Simulation summary

RPBE ΔSCF on r2SCAN+rVV10 geometries predicts that an O atom (bonded to H and C; donating an H bond to O) of intact adsorbed hexafluoroacetylacetone (enol) on adsorbate-free Pd (111) facet (adsorption density 0.95 nm⁻²) (remark: not checked against measurements) has a core-level O 1s binding-energy shift (relative to O bonded to H and C in gaseous Hhfac, after adding the adsorbate-free surface's work function) of -3.00 eV. r2SCAN ΔSCF on HSE06 geometries predicts that an O atom (bonded to 1 W at 1.81 Å, 1 Ga at 1.91 Å and 1 In at 2.34 Å; bonded to the added W; 6.3 Å into the amorphous InGaZnO4 from the other interface) at W on Ga's site with added H (charge +4; 6.8 Å into the amorphous InGaZnO4 from the interface) in a stack of amorphous InGaZnO4 capped with amorphous SiO2 (remark: atoms' shifts narrowly missed their lab check; one small model of the interface; includes a wider rearrangement of the stack; an unsure alignment) has an EB(O 1s, with defect) − EB(O 1s, same atom without defect) of 1.95 eV. PBEsol ΔSCF on r2SCAN geometries gives the V_O–Sr_Hf pair in monoclinic HfO2 [P2_1/c, #14] (charge -2, on the O site with 3 Hf at 2.04 to 2.14 Å, atom: O with 2 Hf at 1.95 to 2.04 Å and 1 Sr at 2.28 Å, 2.3 Å from the defect) (remark: such values missed their lab check) a ΔEB(O 1s) relative to the same site in the perfect lattice of -1.04 eV and an O 1s XPS chemical shift vs. the mean of all oxygen sites in the defect-free crystal of -1.27 eV. HSE06 ΔSCF predicts that an O atom (bonded to 2 Si at 1.66 Å with an angle of 165°; 3.2 Å from the defect's centre; 2.8 Å into the amorphous SiO2 from the SiO2/HfO2 interface nearest the channel's lower face) at a Si dangling bond (backed by two Ge and one Si) with added F (charge 0; at the Si0.75Ge0.25/SiO2 interface at the channel's lower face) in a stack of HfO2/SiO2 gate stack on Si0.75Ge0.25(001) biaxially strained to Si (remark: atoms' shifts narrowly missed their lab check; one small model of the interface; the alloy is an ordered stand-in) has an EB(O 1s, with defect) − EB(O 1s, same atom without defect) of -0.06 eV. LAK ΔSCF on r2SCAN geometries gives an O atom (neighbours Ga at 1.87 Å (which has 4 O), Ga at 1.90 Å (4 O), Ga at 1.91 Å (4 O); 2.51 Å from the defect) at an O vacancy (charge 0; the missing O was bonded to 2 Ga and 1 Zn; nearest metals Ga at 1.6 Å, Zn at 1.8 Å, Ga at 2.3 Å, Ga at 2.5 Å and Zn at 3.4 Å) in amorphous Ga-Zn oxide (Ga:Zn = 2:1) (remark: not checked against measurements; a learned potential made the glass) a core-electron binding energy shift ΔCEBE of O 1s from the O mean in the defect-free film of 0.85 eV. LAK ΔSCF on r2SCAN geometries gives an O atom (bonded to 2 Zr at 1.99 to 2.18 Å and 1 La at 2.19 Å; bonded to the added La; 2.6 Å into the monoclinic ZrO2(010) from the electrode's outer plane) at La on Ti's site (0.6 Å outside the electrode's outer plane) in a stack of stack of ZrO2 (monoclinic, (010) orientation) between TiN(001) electrodes with its oxygen content raised by 5.5 atoms/nm² (remark: atoms' shifts narrowly missed their lab check; one small model of the interface) an EB(O 1s, with defect) − EB(O 1s, same atom without defect) of -0.01 eV. HSE06 ΔSCF on r2SCAN geometries gives an O atom (neighbours Ga at 1.87 Å (which has 4 O), Ga at 1.91 Å (3 O), Ga at 1.95 Å (5 O); 3.55 Å from the defect) at an O vacancy (charge 0; the missing O was bonded to 4 Ga; nearest metals Ga at 2.0 Å, Ga at 2.1 Å, Ga at 2.3 Å, Ga at 2.3 Å and Ga at 3.1 Å) in amorphous Ga2O3 (remark: not checked against measurements; a learned potential made the glass) a core-electron binding energy shift ΔCEBE of O 1s from the O mean in the defect-free film of -0.32 eV. r2SCAN ΔSCF predicts that an O atom (bonded to 4 Al at 1.84 to 2.08 Å; 2.5 Å from the defect's centre; 4.4 Å into the amorphous Al2O3 from the electrode's outer plane) at an O vacancy (3.7 Å into the amorphous Al2O3 from the electrode's outer plane) in a stack of Mo(110)/a-Al2O3/Mo(110) (+6.2 O/nm²) (remark: atoms' shifts narrowly missed their lab check; one small model of the interface; the stack has a lower, rebuilt form) has an EB(O 1s, with defect) − EB(O 1s, same atom without defect) of 0.04 eV. r2SCAN ΔSCF on HSE06 geometries predicts that an O atom (bonded to 1 Si at 1.61 Å and 1 Hf at 1.99 Å with an angle of 133°; 3.3 Å from the defect's centre; 0.7 Å into the amorphous SiO2 from the interface) at interstitial H (charge -1; 2.3 Å into the amorphous SiO2 from the interface) in a stack of amorphous SiO2 capped with amorphous HfO2 (remark: atoms' shifts narrowly missed their lab check; one small model of the interface; includes this model's interface dipole) has an O 1s CLS vs. mean BE inside defect-free a-HfO2 of -0.32 eV. RPBE ΔSCF on r2SCAN+rVV10 geometries predicts that an O atom (bonded to C and Ti) of intact adsorbed Ti(OiPr)4 on bare NiSi(010), in the setting Pnma, whose b is the shortest axis (coverage 0.44 per nm²) (remark: not checked against measurements; the thin slab distorts; the surface is metastable, as it has a lower form; partly dissociated, with a bond stretched by over 18%) has a core-level O 1s binding-energy shift (relative to O bonded to C and Ti in gaseous Ti(OiPr)4, after adding the adsorbate-free surface's work function) of 0.07 eV. PBEsol ΔSCF on r2SCAN geometries gives the Si_Zr–Cl_O pair in monoclinic ZrO2 (charge +1, on the O site with 3 Zr at 2.05 to 2.16 Å, atom: O with 1 Si at 1.71 Å and 3 Zr at 2.14 to 2.32 Å, 1.7 Å from the defect) (remark: such values missed their lab check) a ΔEB(O 1s) relative to the same site in the perfect lattice of 1.01 eV and an O 1s XPS chemical shift vs. the mean of all oxygen sites in the defect-free crystal of 1.23 eV. r2SCAN ΔSCF on HSE06 geometries gives an O atom (bonded to 2 Si at 1.62 Å with an angle of 148°; 2.4 Å from the defect's centre; 5.5 Å into the amorphous SiO2 from the other interface) at an O vacancy (charge 0; 4.5 Å into the amorphous SiO2 from the interface) in a stack of SiO2 on Si0.75Ge0.25(001) strained to Si (remark: atoms' shifts narrowly missed their lab check; one small model of the interface; the alloy is an ordered stand-in) an O 1s CLS vs. mean BE inside defect-free a-SiO2 of -0.21 eV. PBEsol ΔSCF on HSE06 geometries gives an O atom (bonded to 1 Al at 1.77 Å and 2 Hf at 2.03 to 2.17 Å; 0.2 Å into the amorphous Al2O3 from the interface) in a stack of amorphous HfO2 on amorphous Al2O3 (remark: atoms' shifts narrowly missed their lab check; one small model of the interface) an oxygen 1s binding energy minus its average over the interior of the amorphous Al2O3 layer of -0.62 eV, an initial-state O 1s CLS (vs. a-Al2O3 interior average) of -0.06 eV and a core-hole screening contribution to the O 1s shift with respect to the average line in the interior of the amorphous Al2O3 of -0.56 eV. HSE06 ΔSCF on r2SCAN geometries gives the O atom (of those within 4 Å) whose 1s level changes most at an O vacancy holding two H (charge 0) in amorphous 4:2:3 indium-gallium-zinc oxide (remark: not checked against measurements; a learned potential made the glass) a mean shift in O 1s core-electron binding energy (ΔCEBE) across 6 sites, measured from the oxygen average in the defect-free film of -0.46 eV, an O 1s core-level binding energy shift relative to the O average in the defect-free film (minimum over 6 sites) of -0.74 eV, an O 1s BE shift vs. the defect-free film's O mean (highest of 6 sites) of 0.04 eV and a site-to-site variation (1σ) in the O 1s core-level shift across 6 sites of 0.31 eV. HSE06 ΔSCF on r2SCAN+rVV10 geometries predicts that an O atom (in a molecule with no bond to the surface; bonded to C; one of 3 alike) of intact adsorbed tricarbonyl(2,3-dimethylbutadiene)ruthenium on a-Al2O3 functionalized with OH at 7.2 groups/nm² (adsorption density 0.90 nm⁻²) (remark: not checked against measurements; one small patch, and a learned potential made the glass; the surface is metastable, as it has a lower form) has a core-level O 1s binding-energy shift (relative to O bonded to C in gaseous Ru(dmbd)(CO)3) of -0.12 eV. PBEsol ΔSCF on HSE06 geometries predicts that an O atom (bonded to 2 Si at 1.63 to 1.67 Å with an angle of 134°; 2.9 Å from the defect's centre; 0.3 Å into the amorphous SiO2 from the interface) at a Si dangling bond (backed by two O and one Si) with added OH (charge 0; 1.6 Å into the amorphous SiO2 from the interface) in a stack of SiO2 on Si(110) (remark: atoms' shifts narrowly missed their lab check; one small model of the interface) has an EB(O 1s, with defect) − EB(O 1s, same atom without defect) of 0.19 eV, an initial-state part of the defect-induced O 1s BE shift (same atom, with vs. without the defect) of 0.24 eV and a final-state (screening) contribution to the O 1s binding energy shift relative to the same atom in the defect-free structure of -0.05 eV. HSE06 ΔSCF on r2SCAN geometries predicts that an O atom (neighbours Zn at 1.90 Å (which has 4 O), Ga at 1.91 Å (5 O), In at 2.16 Å (5 O); 2.44 Å from the defect) at interstitial H (charge -1; as H on metal; nearest metals In at 1.9 Å, Ga at 1.9 Å, Zn at 2.0 Å, Ga at 3.1 Å and Ga at 3.3 Å) in amorphous 1:3:2 indium-gallium-zinc oxide (remark: not checked against measurements; a learned potential made the glass; usually not the lowest form at this charge; without the cell's charged background, about 0.2 eV higher per unit of positive charge) has a core-electron binding energy shift ΔCEBE of O 1s from the O mean in the defect-free film of -1.04 eV. r2SCAN ΔSCF predicts that an O atom (neighbours Ga at 1.84 Å (which has 4 O), Ga at 1.87 Å (4 O), In at 2.17 Å (5 O); 2.86 Å from the defect) at an O vacancy (charge +2; the missing O was bonded to 2 Ga and 1 Zn; nearest metals Zn at 2.2 Å, In at 2.5 Å, Ga at 2.7 Å, Ga at 3.0 Å and Zn at 3.2 Å) in amorphous 2:3:1 indium-gallium-zinc oxide (remark: not checked against measurements; a learned potential made the glass; without the cell's charged background, about 0.2 eV higher per unit of positive charge) has a core-electron binding energy shift ΔCEBE of O 1s from the O mean in the defect-free film of 1.34 eV. RPBE ΔSCF on r2SCAN+rVV10 geometries gives an O atom (bonded to 3 Ir of the surface; one of 2 alike) of the adsorbed product of the step O2 → O* + O* (O2 dissociates at its O-O bond) on bare Ir(111) (coverage 0.98 per nm²) (remark: not checked against measurements; the product may have lower forms) a shift in O 1s core ionisation energy (binding energy plus adsorbate-free surface work function) relative to oxygen attached to 2 H in H2O gas of -4.31 eV. HSE06 ΔSCF on r2SCAN+rVV10 geometries gives an O atom (in ClHOSn; bonded to H and Sn, and to Zn of the surface; donating an H bond to O) of the adsorbed product of the step O-SnCl3* + H2O → O-SnCl2(OH)* + HCl (earlier: SnCl4 binds at O-H and loses Cl as HCl) on hydroxylated wurtzite ZnO(0001) (5.6 bridging OH/nm²) (adsorption density 0.92 nm⁻²) (remark: not checked against measurements; the slab has an unscreened polarization field; the product may have lower forms) a shift in O 1s core ionisation energy relative to oxygen attached to 2 H in H2O gas of -5.51 eV. r2SCAN ΔSCF on HSE06 geometries predicts that an O atom (bonded to 2 Hf at 1.95 to 2.01 Å with an angle of 166°; 3.6 Å from the defect's centre; 2.5 Å into the amorphous HfO2 from the interface) at a Ge dangling bond (backed by two Ge and one O) with added Cl (charge 0; 0.1 Å into the amorphous HfO2 from the interface) in a stack of HfO2/Ge(001) stack (remark: atoms' shifts narrowly missed their lab check; one small model of the interface) has an O 1s CLS vs. mean BE inside defect-free a-HfO2 of -1.12 eV. r2SCAN ΔSCF on HSE06 geometries gives an O atom (bonded to 1 H at 0.97 Å, 1 Zn at 2.01 Å and 1 Sn at 2.02 Å; bonded to the added H and Sn; 1.5 Å into the amorphous InGa3Zn2O8 from the interface) at Sn on Ga's site with added H (charge +2; 0.6 Å into the amorphous InGa3Zn2O8 from the interface) in a stack of amorphous InGa3Zn2O8 capped with amorphous Al2O3 (remark: atoms' shifts narrowly missed their lab check; one small model of the interface; includes a wider rearrangement of the stack; an unsure alignment) an EB(O 1s, with defect) − EB(O 1s, same atom without defect) of 1.46 eV. r2SCAN ΔSCF predicts that an O atom (neighbours Ga at 1.88 Å (which has 4 O), In at 2.05 Å (4 O), In at 2.13 Å (5 O)) in a-InGaO (In:Ga = 1:1) (defect-free, melt-quenched sample 7) (remark: not checked against measurements; a learned potential made the glass) has a core-electron binding energy shift ΔCEBE of O 1s from the O mean in the defect-free film of 0.52 eV. r2SCAN ΔSCF on HSE06 geometries gives an O atom (bonded to 2 Si at 1.63 to 1.64 Å with an angle of 134°; 4.0 Å from the defect's centre; 2.6 Å into the amorphous SiO2 from the interface) at an O vacancy (charge 0; 5.6 Å into the amorphous SiO2 from the interface) in a stack of Si0.5Ge0.5(001)/SiO2 heterostructure with the Si0.5Ge0.5 epitaxially strained to Si (remark: atoms' shifts narrowly missed their lab check; one small model of the interface; the alloy is an ordered stand-in) an EB(O 1s, with defect) − EB(O 1s, same atom without defect) of 0.05 eV. r2SCAN ΔSCF gives an O atom (neighbours Ga at 1.87 Å (which has 4 O), Zn at 1.97 Å (4 O), Ga at 2.05 Å (4 O), Zn at 2.12 Å (4 O); 2.38 Å from the defect) at an O vacancy with one H 2.3 Å away (charge -1; as H on metal; the missing O was bonded to 2 In and 2 Zn; the metals nearest to the vacant site are Zn at 1.6 Å, In at 1.8 Å, Zn at 1.9 Å, In at 2.3 Å and Ga at 3.4 Å) in a-InGaZnO4 (cooling rate 270 K/ps) (remark: not checked against measurements; a learned potential made the glass; it may ionize in a larger cell; metals trap two of the electrons, and in HSE06 such forms are almost never as stable as charge +1; without the cell's charged background, about 0.2 eV higher per unit of positive charge) a core-electron binding energy shift ΔCEBE of O 1s from the O mean in the defect-free film of 0.22 eV. HSE06 ΔSCF on r2SCAN geometries predicts that an O atom (neighbours Ga at 1.83 Å (which has 5 O), Ga at 1.89 Å (5 O), Zn at 1.98 Å (4 O); 2.36 Å from the defect) at an O vacancy with one H 2.3 Å away (charge -1; as H on metal; the missing O was bonded to 1 In, 2 Ga and 1 Zn; the metals nearest to the vacant site are Ga at 1.6 Å, In at 1.7 Å, Ga at 2.5 Å, Zn at 2.6 Å and In at 3.7 Å) in amorphous In-Ga-Zn oxide (In:Ga:Zn = 1:2:1) (remark: not checked against measurements; a learned potential made the glass; metals trap two of the electrons, and in HSE06 such forms are almost never as stable as charge +1; without the cell's charged background, about 0.2 eV higher per unit of positive charge) has a core-electron binding energy shift ΔCEBE of O 1s from the O mean in the defect-free film of -0.44 eV. PBEsol ΔSCF on HSE06 geometries predicts that an O atom (bonded to 1 Zn at 2.04 Å and 2 In at 2.11 to 2.16 Å; 2.8 Å from the defect's centre; 2.6 Å into the amorphous InGaZn4O7 from the interface) at interstitial O (charge -2; 2.2 Å into the amorphous InGaZn4O7 from the interface) in a stack of amorphous InGaZn4O7 capped with amorphous Al2O3 (remark: atoms' shifts narrowly missed their lab check; one small model of the interface; includes a wider rearrangement of the stack) has an O 1s CLS vs. mean BE inside defect-free a-InGaZn4O7 of -1.02 eV, an initial-state contribution to the O 1s core-level shift relative to the mean line position inside defect-free amorphous InGaZn4O7 of -0.96 eV and a final-state relaxation component of the oxygen 1s photoemission shift from the average line inside the amorphous InGaZn4O7 before the defect is introduced of -0.06 eV. HSE06 ΔSCF on r2SCAN geometries gives an O atom (of a hydroxyl; neighbours Zn at 2.00 Å (which has 4 O), In at 2.26 Å (5 O), In at 2.34 Å (6 O); H at 0.980 Å; 0.98 Å from the defect) at interstitial H (charge -1; as a hydroxyl; nearest metals In at 2.4 Å, Zn at 2.4 Å, In at 2.5 Å, Ga at 2.6 Å and In at 3.1 Å) in amorphous 3:2:1 indium-gallium-zinc oxide (remark: a learned potential made the glass; metals trap two of the electrons, and in HSE06 such forms are almost never as stable as charge +1; without the cell's charged background, about 0.2 eV higher per unit of positive charge) a core-electron binding energy shift ΔCEBE of O 1s from the O mean in the defect-free film of 1.12 eV. r2SCAN ΔSCF gives an O atom (neighbours Zn at 1.97 Å (which has 4 O), In at 2.07 Å (5 O), Zn at 2.10 Å (5 O), Zn at 2.41 Å (4 O); 2.37 Å from the defect) at an O vacancy (charge +2; the missing O was bonded to 2 In and 2 Zn; nearest metals Zn at 2.3 Å, Zn at 2.3 Å, In at 2.7 Å, In at 3.0 Å and Zn at 3.0 Å) in a-InZnO (In:Zn = 1:2) (remark: not checked against measurements; a learned potential made the glass; without the cell's charged background, about 0.2 eV higher per unit of positive charge) a core-electron binding energy shift ΔCEBE of O 1s from the O mean in the defect-free film of 0.23 eV. HSE06 ΔSCF on r2SCAN geometries predicts that the H_i–F_O pair in hexagonal GeO2 (charge 0, atom: O with 2 Ge at 1.76 to 1.79 Å, 2.6 Å from the defect) (remark: such values missed their lab check) has a ΔBE(O 1s) vs. defect-free bulk of -0.36 eV. HSE06 ΔSCF on r2SCAN geometries predicts that an O atom (neighbours Zn at 1.94 Å (which has 3 O), Ga at 1.95 Å (4 O), Zn at 2.02 Å (4 O), Zn at 2.14 Å (5 O); 3.47 Å from the defect) at an O vacancy (charge +2; the missing O was bonded to 1 Ga and 3 Zn; nearest metals Zn at 2.3 Å, Zn at 2.4 Å, Zn at 2.7 Å, Ga at 3.0 Å and Ga at 3.5 Å) in amorphous Ga-Zn oxide (Ga:Zn = 1:2) (remark: not checked against measurements; a learned potential made the glass; without the cell's charged background, about 0.2 eV higher per unit of positive charge) has a core-electron binding energy shift ΔCEBE of O 1s from the O mean in the defect-free film of 0.41 eV. HSE06 ΔSCF on r2SCAN+rVV10 geometries predicts that an O atom (bonded to H and C, and to Si of the surface) of intact adsorbed EtOH on bare Si0.5Ge0.5(100) slab with surface dimers buckled in a p(2 × 2) pattern (adsorption density 0.82 nm⁻²) (remark: not checked against measurements; one random arrangement of the alloy) has an O 1s XPS binding-energy shift relative to O bonded to H and C in gaseous ethanol of 0.80 eV.